We ran PBEsol on HSE06 geometries on interstitial Ni in α-Al2O3 (space group R-3c) (charge +2, spin 1, about S6 symmetry, nucleus: Ni with 6 O at 1.97 Å and 2 Al at 2.24 Å, part of the defect and with the most spin) (remark: transition-metal guests' couplings missed their lab check; the orbital term is left out, and may be large) and found that its b(⁶¹Ni) (A∥ = a_iso + 2b) is 4.97 MHz.
When Ni on Si's site in zinc-blende SiGe (space group F-43m) (an ordered alloy, charge +1, spin 1/2, about C3v symmetry, nucleus: Ni with 4 Ge at 2.31 to 2.35 Å, part of the defect and with the most spin) is calculated with r2SCAN on HSE06 geometries (remark: transition-metal guests' couplings missed their lab check; sensitive to the k-mesh; rough, as it's sensitive to the k-mesh; the orbital term is left out, and may be large), the b(⁶¹Ni) (A∥ = a_iso + 2b) is -25.8 MHz.